Computed values

Q: What does phonons alone in PBEsol, at 300 K give for tetragonal BaCaAs (space group I4/mmm)?
A: The electron mean free path λ (300 K) is 15.6 nm.

Task: estimate the DD-r2SCANH with spin-orbit coupling result for monoclinic RbTlC$_{4}$O$_{4}$ (space group C2/m).
Answer: DD-r²SCANH direct–fundamental gap difference E$_{g}$,dir − E$_{g}$ 0.13 eV

Task: estimate the r2SCAN meta-GGA result for Li3In2Sn (space group P-3m1).
Answer: mass density 5.24 g/cm³, atomisation energy per atom 2.47 eV per atom and electronic density of states at the Fermi level N(E$_{F}$) 0.294 per eV per atom

Task: estimate the r2SCAN meta-GGA result for CsY3Zn4Te2 (space group R-3m).
Answer: net magnetic moment μ 0.00 μB per atom

Q: What does r2SCAN+rVV10 give for orthorhombic LiAcTi$_{2}$O$_{6}$ (space group Pmm2)?
A: The formation energy per atom is -3.38 eV per atom.

Q: What does PBEsol, quasi-harmonic to first order give for tetragonal Nb$_{3}$Ga$_{2}$ (space group P4/mbm)?
A: The average linear thermal expansion coefficient at room temperature (PBEsol) is 7.1 ×10⁻⁶ K⁻¹, the average α$_{L}$ (PBEsol, 300–1000 K) is 7.6 ×10⁻⁶ K⁻¹, the Grüneisen γ (PBEsol, 300 K) is 1.63 and the α$_{V}$ B$_{T}$ (300 K, PBEsol) is 3.84 MPa/K.

Task: estimate the r2SCAN meta-GGA result for rhombohedral Rh$_{3}$InPbS$_{2}$ (space group R$\bar{3}$m).
Answer: bulk resistivity at room temperature 77.1 μΩ-cm

Task: estimate the r2SCAN, averaged at 300 K result for monoclinic CsSbO$_{2}$ (space group C2/c).
Answer: average hole effective mass 3.42 m₀

Q: What does optB86b-vdW give for tetragonal NaMgN (space group P4/nmm)?
A: The net magnetic moment μ is 0.00 μB per atom.

Task: estimate the r2SCAN+rVV10 result for rhombohedral K$_{4}$HgAs$_{2}$ (space group R$\bar{3}$m).
Answer: mass density 3.23 g/cm³, energy relative to competing phases -67 meV/atom and atomisation energy per atom 2.06 eV per atom

Task: estimate the r2SCAN meta-GGA result for rhombohedral Ba$_{2}$PbThO$_{6}$ (space group R$\bar{3}$).
Answer: formation energy per atom -2.79 eV per atom

Task: estimate the r2SCAN+rVV10, from the optical spectrum result for orthorhombic AgBaO$_{2}$ (space group Cmcm).
Answer: plasma frequency of the conduction electrons 3.21 eV

Q: What does r2SCAN meta-GGA give for tetragonal SrRh$_{2}$Bi$_{2}$ (space group I4/mmm)?
A: The mass density is 9.40 g/cm³, the energy relative to competing phases is 60 meV/atom, the atomisation energy per atom is 3.87 eV per atom and the electronic density of states at the Fermi level N(E$_{F}$) is 0.63 per eV per atom.

Task: estimate the HSE06 hybrid DFT result for RbNbO3 (space group Pm-3m).
Answer: calculated min. direct gap 3.28 eV, mass density 5.77 g/cm³ and energy relative to competing phases 107 meV/atom

Q: What does r2SCAN+rVV10 give for SnAs (space group I4mm)?
A: The net magnetic moment μ is 0.00 μB per atom.

Task: estimate the r2SCAN+rVV10 result for orthorhombic ordered Cs$_{0.5}$Rb$_{0.5}$PdTe$_{2}$ (space group C222$_{1}$).
Answer: mean atomic volume 35.1 A^3/atom

Task: estimate the HSE06 hybrid DFT result for TlYO2 (space group P63/mmc).
Answer: calculated min. direct gap 2.36 eV, bandgap calculated with spin–orbit coupling (SOC) 2.21 eV, mass density 8.01 g/cm³ and energy relative to competing phases 115 meV/atom

Q: What does r2SCAN+D4, averaged at 300 K give for tetragonal ZnW$_{2}$O$_{5}$Cl$_{4}$ (space group I$\bar{4}$m2)?
A: The average hole effective mass is 3.76 m₀.

Q: What does r2SCAN meta-GGA give for trigonal Cs$_{2}$Ag$_{3}$Cl (space group P$\bar{3}$m1) (wavelength: 633, thickness: 10)?
A: The minimum plasma frequency over polarization directions is 0.36 eV, the transparency bandwidth above the lowest plasmon energy is 0.42 eV, the 633 nm reflectivity is 64 %, the plasmonic FOM (−Re ε/Im ε) at 633 nm is 1.08, the CIELAB lightness is 80 and the a* (redness/greenness) is -4.

Task: estimate the r2SCAN meta-GGA result for Li8BaAl (space group R-3m).
Answer: mean atomic volume 24.5 A^3/atom

Q: What does GGA-PBEsol give for Cs2NaBiBr6 (space group Fm-3m)?
A: The formation energy per atom is -1.36 eV per atom.

Task: estimate the r2SCAN meta-GGA result for tetragonal La$_{2}$HgO$_{2}$Se$_{2}$ (space group P4$_{2}$/nmc).
Answer: ε(0) 23.5

Task: estimate the r2SCAN with the coupling to phonons result for orthorhombic ZrBeB (space group Pmma).
Answer: r2SCAN Sommerfeld coefficient 2.70 mJ/(mol K²)

Q: What does r2SCAN meta-GGA give for monoclinic KOsO$_{3}$N (space group Cc)?
A: The formation energy per atom is -1.05 eV per atom.

Q: What does r2SCAN meta-GGA give for CaPd2Au (space group P4/mmm)?
A: The formation energy per atom is -0.64 eV per atom.

Task: estimate the r2SCAN meta-GGA result for BaCaNi4P4 (space group P4/mmm).
Answer: mass density 5.47 g/cm³, energy relative to competing phases 7 meV/atom, atomisation energy per atom 4.53 eV per atom and electronic density of states at the Fermi level N(E$_{F}$) 0.56 per eV per atom

Task: estimate the r2SCAN meta-GGA result for tetragonal KLiSe (space group P4/nmm).
Answer: mass density 2.84 g/cm³, energy relative to competing phases -48 meV/atom and atomisation energy per atom 3.06 eV per atom

Q: What does GGA-PBEsol give for orthorhombic NaBaNiGa (space group Cmcm)?
A: The mean atomic volume is 29.2 A^3/atom.

Task: estimate the r2SCAN, of the electrons alone result for trigonal PbClF (space group P31m).
Answer: n$_{max}$ − n$_{min}$ 0.103 and refractive index 2.105
Measurements on PbClF (P4/nmm) find a refractive index of 2.15 (single crystal, at 420 nm).

Task: estimate the r2SCAN+rVV10 result for tetragonal LiMnSb (space group P4/nmm).
Answer: CBM effective mass 0.70 m₀

Task: estimate the optB86b-vdW result for rhombohedral KNb(BO$_{3}$)$_{2}$ (space group R$\bar{3}$).
Answer: calculated band gap E$_{g}$ 2.78 eV

Q: What does PBEsol with the coupling to phonons give for hexagonal LiRh$_{6}$SiB$_{3}$ (space group P$\bar{6}$m2)?
A: The Sommerfeld coefficient is 23.64 mJ/(mol K²).